DFT results

| Formula | Case | Method | Remark | Result |
|---|---|---|---|---|
| clean Pt(111) | C atom (in C2H6In; bonded to 3 H and In; one of 2 alike) of the adsorbed product of the step InMe3 → InMe2* + Me*, coverage 0.94 × 10¹⁴ cm⁻² | r²SCAN ΔSCF on r²SCAN+rVV10 geometries | its lab check passed, but had no case like this; the program warned about the relaxation's electronic state; the product may have lower forms | core-level C 1s binding energy (from the Fermi level, calibrated to one measured line) 282.48 eV |
| hydroxylated monoclinic ZrO2(001) surface (7.5 bridging OH/nm²) | C atom (in C9H17N2Zr; bonded to 3 H and N; C-N 1.45 Å; one of 2 alike) of the adsorbed product of the step O-H* + ZrCp(NMe2)3 → O-Zr(C5H5)(NMe2)2* + HNMe2, coverage 0.93 × 10¹⁴ cm⁻² | HSE06 ΔSCF on r²SCAN+rVV10 geometries | its lab check passed, but had no case like this; the product may have lower forms | core-level C 1s binding energy (from the vacuum level of the adsorbate-free surface, calibrated to one measured line) 289.80 eV |